DFT results

CmAs (Fm-3m, no. 225)
functional: r2SCAN+rVV10
shortest Cm–As bond length: 2.95 angstrom

IrAgO4 (P-1, no. 2)
functional: DFT-r2SCAN
volume scaling exponent of the magnetic moment: 1.21
bulk modulus of elasticity: 77.5 GPa

LaAgGa3 (I4mm)
functional: DFT-r2SCAN
reflectance at 450 nm: 56 %
reflectance at 550 nm: 59 %
reflectance at 633 nm: 62 %
reflectance at 650 nm: 62 %

NiCdNa2F6 (P2_1/c, no. 14)
functional: r2SCAN+U
electron effective mass at 8° from [10−1]: 0.55 m_0
conduction-band effective mass normal to that direction: 0.54 m_0

Rh2TlLi3O6 (C2/m, no. 12)
functional: DFT-r2SCAN
energy spacing of the two uppermost valence bands: 0.05 eV

BaMgPt2Zn (I-4m2)
functional: DFT-r2SCAN
principal component of the electric field gradient at the barium site: 6.39 ×10²¹ V/m²
electric field gradient asymmetry η at the barium nucleus: 0.00
magnitude of e²qQ/h at the Ba site: 36.4 MHz
maximum barium nuclear quadrupole resonance (NQR) frequency: 18.2 MHz
principal component of the electric field gradient at the magnesium site: 0.63 ×10²¹ V/m²
electric field gradient asymmetry η at the magnesium nucleus: 0.00

Al2Zn4Ti3 (C2/m, no. 12)
functional: DFT-r2SCAN
reflectance at 450 nm: 39 %
reflectance at 550 nm: 43 %
reflectance at 633 nm: 48 %
reflectance at 650 nm: 49 %

Cu5Sc6 (Immm, no. 71)
functional: DFT-r2SCAN
average Bader charge of Sc: 1.42 e
average Bader charge of Cu: -1.70 e

Mo4ZrSc (F-43m, no. 216)
functional: DFT-r2SCAN
average Bader charge of Sc: 1.53 e
average Bader charge of Zr: 1.35 e
average Bader charge of Mo: -0.72 e

NaPdO5As (C2/c, no. 15)
functional: DFT-r2SCAN
total magnetic moment per atom: 0.00 μB per atom

Y4GeAs2Se (P2/m)
functional: DFT-r2SCAN
ratio of absorption cross-section to particle volume for a small sphere suspended in water at wavelengths of 400 to 700 nm: 13 μm²/μm³
ratio of absorption cross-section to particle volume for a small sphere suspended in water at wavelengths of 700 to 1350 nm: 7.1 μm²/μm³

InZn2Sr5 (I4/mcm, no. 140)
functional: DFT-r2SCAN
shortest Zn–Zn bond length: 2.44 angstrom
NN Sr–Zn separation: 3.42 angstrom
NN Sr–In separation: 3.54 angstrom

LaSc2Ir9 (R-3m)
functional: DFT-r2SCAN
average imaginary part of the interband relative permittivity (800–2500 nm): 65

Ac2AsH2Cl (P-3m1, no. 164)
functional: r2SCAN shifted to the HSE06 gap
refractive index at 589 nm (E ⊥ c): 2.95
index of refraction along c at a wavelength of 589 nm: 2.84

Al3GaSr (I4mm, no. 107)
functional: DFT-r2SCAN
average Bader volume of Sr: 19.4 Å3
average Bader volume of Ga: 31.2 Å3
average Bader volume of Al: 19.0 Å3

CuP2Se (Pbca, no. 61)
functional: r2SCAN+rVV10 shifted to the HSE06 gap
long-wavelength refractive index: 3.36
high-frequency dielectric constant: 11.3
RI at 589 nm: 4.28
long-wavelength birefringence: 0.295
birefringence value (Δn) at λ = 589 nm: 1.017
direct absorption edge (α = 1 μm⁻¹): 1.68 eV

C14H20O6 (P-1, no. 2)
functional: r2SCAN+rVV10
dE_g/dP: -105 meV/GPa
calculated slope of E_g versus the natural logarithm of volume: 1.19 eV
calculated dE_g^dir/d ln V: 1.21 eV
bulk modulus of elasticity: 11.3 GPa

α-selenious anhydride
functional: r2SCAN+rVV10
bulk-to-shear modulus ratio: 2.15
longitudinal speed of sound: 3.46 km/s
transverse acoustic velocity: 1.86 km/s
Debye velocity: 2.07 km/s
θ_D: 253 K
κ_L,min: 0.67 W/(m·K)

ordered Rb0.8K0.2Br (Immm, no. 71)
functional: r2SCAN+rVV10
hole eff. mass (a direction): 3.3 m_0
hole effective mass along [010]: 3.4 m_0
hole effective mass along [001]: 4.0 m_0

Ba2GeSi3O10 (P21)
functional: r2SCAN shifted to the HSE06 gap
direct absorption edge (α = 1 μm⁻¹): 6.41 eV
calculated E_onset − E_g: 0.32 eV
direct absorption edge (α = 10 μm⁻¹): 7.68 eV
589 nm absorption coefficient due to k-conserving transitions: 0.00 per μm
η_max of an ideal 0.5 μm thick solar cell (direct transitions only): 0.0 %

Na2CeMgSe4 (P2/m)
functional: r2SCAN+rVV10
formation enthalpy: -1.60 eV atom⁻¹

Pd2ScCa2 (P4/mbm, no. 127)
functional: DFT-r2SCAN
unscreened Drude ħω_p: 2.86 eV
smallest principal Drude plasma energy ħω_p: 2.73 eV
position of the lowest plasmon resonance: 10.05 eV
quasi-static Q_LSPR (−ε_1/ε_2) at 633 nm: 0.40
fraction of incident sunlight absorbed by an opaque specimen: 43 %
visible transmittance T_vis at a film thickness of 10 nm: 35 %

YCa4Se5 (I4/mmm, no. 139)
functional: r2SCAN+rVV10
(ρλ)_max (worst transport axis): 296 ×10⁻¹⁶ Ω m²

Y4ScPd5 (P4/mmm)
functional: DFT-r2SCAN
principal component of the electric field gradient at the scandium site: 1.55 ×10²¹ V/m²
electric field gradient asymmetry η at the scandium nucleus: 0.00
magnitude of e²qQ/h at the Sc site: 8.23 MHz
maximum scandium nuclear quadrupole resonance (NQR) frequency: 1.76 MHz